First-principles data

TaTi3V6W2 (space group R-3m) (R-3m order with 12% unlike pairs) was studied in HSE06 (remark: doubtful: it includes the strain energy of another functional's geometry), where its energy relative to the R3m order equals 0.444 meV/atom.